Simulation summary

gas-phase reaction ZnMe(OiPr) → ZnMe(OH) + propene by PBE0-D3(BJ) => absolute wavenumber of the transition state's imaginary normal mode 1712 1/cm, transition-state C-H bond length (bond being broken) 1.488 angstrom, transition-state O-C bond length (bond being broken) 1.758 angstrom, d(O-H) of the forming bond in the transition state 1.172 angstrom
Si36F8O68 model of FSG (SiOF) containing 7 atom % F, reaction Si-O + H2 → Si-H + H-O of one molecule with one Si-O bond, single site chosen for a low-energy product: bond length 1.63 Å, Si under attack with 4 O neighbors, departing O with 2 Si neighbors and a bond angle of 123° by PBE0-D3(BJ) on r2SCAN+rVV10 geometries (remark: the same calculation in r2SCAN+rVV10 missed its lab check on reaction energies; the glass is a bond-switching model) => reaction energy relative to the gas-phase molecule and the pristine glass (negative = exothermic) 0.68 eV
aqueous cleavage of the Si-O bond of Si(OH)3-OSi(OH)3 (a cluster model of SiO2) by water (helped by NH4⁺), explicit solvation by 3 further H2O, 1 mol dm⁻³ etchant, by an associative mechanism by r2SCAN-D4/SMD//B3LYP-D4 (remark: this method missed its lab check) => effective activation Gibbs energy at 25 °C (maximum rise above the lowest preceding minimum, reactants included) 72.1 kJ/mol, base-10 logarithm of the per-bond Eyring rate in s⁻¹ at 25 °C and an etchant concentration of 1 mol L⁻¹ 0.2
two-atom system of uncharged Cd and Sn in free space, pair potential normalized to the Coulomb repulsion of the bare nuclei, lowest electronic state obtained by scalar-relativistic r2SCAN (remark: not checked against measurements) => screening function at an interatomic distance of 2.4 Å -2.38e-05, screening function at an interatomic distance of 2.6 Å -5.36e-05
am-InGaZnO4, In atom (neighbours O at 2.06, 2.08, 2.11, 2.14 and 2.17 Å; nearest metal Ga at 3.07 Å; 3.7 Å from the defect) at an O vacancy (charge +1; the missing O was bonded to 1 In, 2 Ga and 1 Zn; nearest metals Ga at 1.8 Å, Zn at 2.1 Å, In at 2.3 Å, Ga at 2.3 Å and Ga at 3.4 Å) by r2SCAN (remark: not checked against measurements; a learned potential made the glass; it may ionize in a larger cell; this method's Ga and In couplings were 30 to 70% too small in two measured radicals; the isotropic part lacks core polarization; this form is never the stable one in HSE06) => ¹¹⁵In isotropic hyperfine coupling constant 80.6 MHz, ¹¹⁵In hyperfine coupling tensor principal component (smallest in magnitude) 80.1 MHz, ¹¹⁵In A-tensor principal value (middle by absolute value) 80.4 MHz, strongest principal hyperfine coupling to the indium-115 nucleus 81.2 MHz
single Al vacancy on CuAl(20-1) (C2/m structure, Al/Cu termination), ideal cut, cell with β = 125° by r2SCAN (remark: not checked against measurements; a lower form of the defect may exist; another, rearranged cut of this plane is lower; this ideal face wouldn't be stable in equilibrium) => harmonic TST attempt frequency for the hop across [0-10] 41 THz, magnitude of the imaginary phonon frequency at the diffusion saddle point, across [0-10] 2.7 THz
gas-phase dissociative ionization e⁻ + nPrSH → CH3CH2CH2S⁺ (rearranged) + H + 2 e⁻, parent molecule: 1-propanethiol by PBE0-D3(BJ)//ωB97X-D3(BJ) (remark: not checked against measurements) => thermochemical onset at 0 K 10.43 eV
the reaction SiCl2F* → SiCl2* + F* on Si-terminated MnP-type RhSi(011) (axes b < a < c) by r2SCAN+rVV10//rev-vdW-DF2 (remark: not checked against measurements) => reaction energy with each species adsorbed separately -0.49 eV
loss of one H atom from adsorbed RuHCl3 to the Ru(0001) surface, leaving RuCl3* and H* by rev-vdW-DF2 => breaking Ru-H bond distance at the TS 2.50 angstrom, absolute value of the transition-state imaginary frequency, frozen slab 555 1/cm, total net Bader charge of the adsorbed species in the TS geometry -1.04 e, change in forward activation energy on including zero-point energy -0.08 eV
(2×1)-reconstructed Si(100) carrying one H on every dimer atom, etch step (*Si)2(*SiH)SiH + CF2(g) → (*Si)2SiH-CF2-*SiH (CF2 inserting into the Si-Si dimer bond), periodic surface cell, 1.18 nm² in area by r2SCAN+rVV10 (remark: not checked against measurements) => adsorption energy of the unreacted molecule (negative = exothermic) -0.18 eV, energy change from the separated reactants to the product -2.52 eV
the gas-phase dissociative ionization e⁻ + ScCl3(NHMe2) → ScCl2(NHMe2) + Cl⁺ + 2 e⁻ by PBE0-D3(BJ)//ωB97X-D3(BJ) (remark: not checked against measurements) => thermochemical onset at 0 K 18.29 eV
two-atom system of uncharged Ti and Sr in free space, lowest state found, referenced to the free atoms by scalar-relativistic ωB97M-V (remark: not checked against measurements) => interaction potential at an internuclear distance of 0.25 Å 8860.0 eV, interaction potential at an internuclear distance of 0.3 Å 5835.8 eV, interaction potential at an internuclear distance of 0.35 Å 4040.7 eV, interaction potential at an internuclear distance of 0.4 Å 2770.3 eV, interaction potential at an internuclear distance of 0.45 Å 1964.1 eV, interaction potential at an internuclear distance of 0.5 Å 1441.4 eV
TeZn (#216), Cd on the Zn site (Cd_Zn), neutral charge state, defect density 1×10²⁰ cm⁻³ by PBEsol (partly with r2SCAN force constants) + T-matrix and Boltzmann transport (remark: the same calculation in r2SCAN missed its lab check; a lower structure may have been missed; this charge state may not be the stable one) => mean phonon-defect scattering rate at 0.5 THz (mass perturbation only) 0.015 ns⁻¹, mean phonon-defect scattering rate at 1 THz (mass perturbation only) 0.65 ns⁻¹, mean phonon-defect scattering rate at 1.5 THz (mass perturbation only) 9.6 ns⁻¹, mean phonon-defect scattering rate at 2 THz (mass perturbation only) 6.1 ns⁻¹
otherwise H-covered diamond(001)-2×1, reaction CH3* → CH2* + H* (decomposition of an adsorbed fragment; the group's H moves to a surface C atom that is bonded to its site) at the two atoms of one dimer (C-CH3 and bare C), slab model with a 1.01 nm² lateral cell by RPBE//r2SCAN+rVV10 (remark: r2SCAN+rVV10 missed its lab check on barriers) => activation energy Ea 1.50 eV, activation energy of the reverse reaction 1.71 eV
Al(CH3)2Cl* + TiBr4* ⟶ Al(CH3)2BrCl* + TiBr3* step at the Al-terminated γ-TiAl (110) slab by rev-vdW-DF2 (remark: this method puts whole depositions too far uphill) => reaction energy with each species adsorbed separately 0.37 eV
two-atom system of uncharged O and Pd in free space, energetically lowest electronic state obtained by scalar-relativistic r2SCAN => ΔE from the lowest to the next-lowest electronic configuration found at R = 0.25 Å 0.51 eV, ΔE from the lowest to the next-lowest electronic configuration found at R = 0.3 Å 0.24 eV, ΔE from the lowest to the next-lowest electronic configuration found at R = 0.35 Å 0.59 eV, ΔE from the lowest to the next-lowest electronic configuration found at R = 0.4 Å 0.61 eV, ΔE from the lowest to the next-lowest electronic configuration found at R = 0.45 Å 0.24 eV, ΔE from the lowest to the next-lowest electronic configuration found at R = 0.8 Å 0.93 eV